First-principles data

Within r2SCANh, hexagonal zinc molybdenum nitride (ZnMoN$_{2}$) in P6$_{3}$mc, #186 is found to have a magnetic moment of 0.00 Bohr magnetons per atom.
Within r2SCAN, tetragonal Fe$_{3}$Ni$_{4}$Al intermetallic in I4/mmm, #139 is found to have a magnetic moment of 1.38 Bohr magnetons per atom.
tetragonal Mg$_{4}$Pt$_{2}$Ag intermetallic in I4/mmm, #139 was studied in r2SCAN, where its magnetic moment equals 0.00 Bohr magnetons per atom.
Within r2SCAN, monoclinic barium magnesium aluminum nitride (BaMg$_{2}$Al$_{2}$N$_{4}$) in Cm, #8 is found to have a magnetic moment of 0.00 Bohr magnetons per atom.
Within r2SCAN, hexagonal TaRu$_{7}$ intermetallic in P$\bar{6}$m2, #187 is found to have a magnetic moment of 0.00 Bohr magnetons per atom.
Within r2SCAN, LiCu2PS4 in I-42m is found to have a magnetic moment of 0.00 Bohr magnetons per atom.
Hf5Ge3 in P63/mcm was studied in r2SCAN, where its magnetic moment equals 0.00 Bohr magnetons per atom.
μ-Mo$_{6}$Fe$_{7}$ was studied in r2SCAN, where its magnetic moment equals 0.00 Bohr magnetons per atom.